cubic double perovskite Sr$_{2}$AlTaO$_{6}$
functional: HSE06 hybrid DFT
volume: 11.8 Å³/atom

Be$_{2}$Mg$_{3}$Se$_{5}$ (R3m, no. 160)
functional: TASK
hole mass (harmonic mean over directions): 0.738 m_e

CdIn$_{2}$GeAs$_{4}$ (I-42m, no. 121)
functional: DFT (PBEsol)
formation energy: -0.12 eV/atom

NbWSnP (Imm2, no. 44)
functional: PET-OMat-S (machine-learned potential)
formation energy: -0.12 eV/atom

ZrTi$_{2}$CuIn$_{2}$ (I4/mmm, no. 139)
functional: r2SCAN+D3(BJ)-ATM
formation energy: -0.22 eV/atom

Cu$_{2}$Si (P-62m, no. 189)
functional: AM05
volume: 11.9 Å³/atom

CsBe$_{4}$P$_{3}$ (P4/mmm, no. 123), uniaxially strained by +1% along [100]
functional: r2SCAN meta-GGA
remark: doubtful
mean electronic relative permittivity: 7.347
long-wavelength refractive index (mean over directions): 2.711

AlSbSiSe (P3m1, no. 156)
functional: PBEsol+D3(BJ)
theoretical smallest direct gap: 0.615 eV

Nb5MoSn2 (P-4m2)
functional: PET-OMAD-S (machine-learned potential)
lowest optical phonon at the zone centre (negative if imaginary): 94.35 cm⁻¹

Ta$_{2}$Si (I4/mcm, no. 140), ε = +2.4% along [100], all other strain components zero
functional: HISS
remark: without LO-TO splitting
highest zone-center phonon frequency: 446 cm-1

AuC$_{2}$N$_{3}$ (Cmcm, no. 63)
functional: r2SCAN+D3(BJ)
remark: doubtful
hole mass (harmonic mean over directions): 0.853 m_e

YAgSSe (R-3m)
functional: DFT (PBEsol)
volume: 22.3 Å³/atom

In$_{3}$Ga$_{3}$As$_{2}$Sb$_{4}$ (P3m1, no. 156), in the unit cell of In$_{3}$Al$_{3}$As$_{2}$Sb$_{4}$
functional: DFT (PBEsol)
lowest optical phonon at the zone centre (negative if imaginary): 24.79 cm⁻¹

LaPd$_{4}$Zn (Cmmm, no. 65)
functional: MACE-MPA-0 (machine-learned potential)
formation energy: -0.72 eV/atom

LiTaOsSi (F-43m, no. 216)
functional: DFT (PBEsol)
lowest optical phonon at the zone centre (negative if imaginary): 190.8 cm⁻¹
mean electronic relative permittivity: 20.76
mean lattice thermal conductivity at 300 K: 27.55 W/(m K)
mean lattice thermal conductivity at 300 K with a single isotope of each element: 27.92 W/(m K)
long-wavelength refractive index (mean over directions): 4.556
birefringence (extraordinary less ordinary index): 0.000

BaMnGe (P4/nmm, no. 129), at a pressure of 3 GPa
functional: DFT (PBEsol)
change in volume: -19.45 %

BaNiGa$_{2}$ (R-3m, no. 166), in the unit cell of BaIrGa$_{2}$
functional: r2SCAN meta-GGA
density of states within about 0.2 eV of the Fermi level: 0.773 states/eV per atom
mean Fermi velocity: 4.167 10⁵ m/s
Drude plasma energy (mean over directions): 4.458 eV
Drude plasma energy (in the basal plane): 5.131 eV
Drude plasma energy (along c): 2.641 eV
resistivity times mean free path, ρλ (mean over directions): 13.06 10⁻¹⁶ Ω m²

LaYSc2Au4Al4 (C2/m)
functional: vdW-DF2
volume: 22.2 Å³/atom

GaAlP2 (P-4m2), at 3 GPa
functional: r2SCAN meta-GGA
change in volume: -3.091 %

Cd3Hg3Se2Te4 (Cm)
functional: r2SCAN+rVV10
formation energy: -0.37 eV/atom

HfNbV$_{2}$C$_{4}$ (P2/m, no. 10), in the unit cell of HfNbTi$_{2}$C$_{4}$
functional: HSE06 hybrid DFT
theoretical band gap: 0.00 eV

CaGeTe$_{2}$ (R-3m, no. 166), at a pressure of 1 GPa
functional: r2SCAN meta-GGA
static dielectric constant: 66.4

LiLuS$_{2}$ (I4$_{1}$/amd, no. 141)
functional: PET-MAD-S 1.6+D3(BJ) (machine-learned potential)
volume: 19.0 Å³/atom

BaMgTiSe$_{4}$ (P4/nbm, no. 125)
functional: r2SCAN meta-GGA
static dielectric constant: 7.5